{"compound": "CaNi2Pd2Ga6", "space_group": "Amm2", "method": "DFT-r2SCAN", "formation energy [eV per atom]": -0.51}
{"compound": "intermetallic Ba₅Mg", "space_group": "C2/m, #12", "system": "(100) facet, 13.6 Å slab", "method": "DFT-HSE06", "calculated band gap [eV]": 0.00}
{"compound": "chalcopyrite GaAlAs2", "space_group": "I-42d", "system": "(110) surface, 18.0 Å film", "method": "DFT-HSE06", "surface energy [J/m²]": 0.76}
{"compound": "intermetallic Zr₂NiCu", "space_group": "P2₁/m, #11", "system": "(001) facet, 5.9 Å slab", "method": "DFT (LDA)", "remark": "doubtful: it includes the strain energy of another functional's geometry", "surface energy [J/m²]": 2.34}
{"compound": "Ti₄Si₂CN", "space_group": "P3̄m1, #164", "system": "Ga_Si, 1/8 substitution", "method": "DFT-HSE06", "density of states within about 0.4 eV of the Fermi level [states/eV per atom]": 0.322}
{"compound": "intermetallic InAuCuBi", "space_group": "P3m1, #156", "system": "Cᵢ⁰, 36-atom cell, chemical potentials of the pure elements", "method": "MACE-MPA-0 (machine-learned potential)", "formation energy [eV]": 3.43}
{"compound": "Zr₈C₄O₃", "space_group": "C2/m, #12", "system": "Hᵢ⁰, 30-atom simulation cell", "method": "DFT-PBEsol", "density of states within about 0.4 eV of the Fermi level [states/eV per atom]": 0.349}
{"compound": "FePSe", "space_group": "P21/c", "system": "(001) surface, 10.6 Å film", "method": "TM", "electron affinity [eV]": 5.03}